Calculated properties

## C₂₂H₂₅Br₂NO₂S₂Ge in #2
r2SCAN+D3(BJ) results
ΔHf: -0.13 eV atom⁻¹